Computed values

With r2SCAN, we obtain for MgGeSb₂O₈ in C2/m (remark: without LO-TO splitting) a top zone-centre optical mode of 833 1/cm.
Calculations on Mg₂Hg₄Se₃S₃ in P1 with r2SCAN yield a formation energy of -0.68 eV atom⁻¹.
Calculations on Ca3S2Se in P-3m1 with PBEsol yield a stiffness matrix element C13 of 37.29 GPa, a stiffness matrix element C33 of 99.90 GPa, a stiffness matrix element C44 of 47.06 GPa, a Poisson's ratio from the Hill-averaged bulk and shear moduli of 0.225, a longitudinal sound velocity v_l (polycrystalline) of 5.954 km/s and a polycrystalline transverse sound velocity of 3.549 km/s.
With r2SCAN, we obtain for CuZnVO₄ in Cmcm a formation energy of -1.84 eV atom⁻¹.
Calculations on Mg₂Sc₃Ag in P4/mmm with r2SCAN+D3(BJ)-ATM yield a cell volume per atom of 21.7 Å^3/atom.
Calculations on RbLiSnCl₆ in P312 (at 3 GPa) with HISS yield a calculated minimum direct band gap of 5.155 eV.
Calculations on SrLi₂Te₂ in I4/mmm with PET-OMAD-S (machine-learned potential) yield a cell volume per atom of 25.9 Å^3/atom.
Calculations on BaYPt2 in P4/mmm with PBEsol yield an electronic DOS in a window of about ±0.2 eV centered on the Fermi energy of 0.456 states/eV per atom, an average electron speed at the Fermi level of 5.851 10⁵ m/s, a Hill shear modulus of 28.15 GPa, a Young's modulus (Voigt–Reuss–Hill average) of 75.23 GPa, a stiffness matrix element C11 of 116.2 GPa and a stiffness matrix element C12 of 56.94 GPa.